Calculated properties

Calculations on RbNbS3 (Cmc21) with r2SCAN+SOC yield an energy separation of the spin-split valence bands of 0.00 meV and an energy separation of the spin-split conduction bands of 0.00 meV.

With r2SCAN+SOC, we obtain for Ba2BiV3O11 (No. 14) an energy separation of the spin-split valence bands of 0.00 meV, a k-linear spin-splitting coefficient of the valence band of 0.00 eV Å, an energy separation of the spin-split conduction bands of 0.00 meV and a conduction-band spin-splitting coefficient α of 0.00 eV Å.

Calculations on C7H9ClN4O (No. 2) with r2SCAN+SOC yield an energy separation of the spin-split valence bands of 0.00 meV, a k-linear spin-splitting coefficient of the valence band of 0.00 eV Å, an energy separation of the spin-split conduction bands of 0.00 meV and a conduction-band spin-splitting coefficient α of 0.00 eV Å.

Calculations on NaY3SiS7 (No. 173) with r2SCAN+SOC yield an energy separation of the spin-split valence bands of 26 meV, a k-linear spin-splitting coefficient of the valence band of 0.28 eV Å and an energy separation of the spin-split conduction bands of 0.00 meV.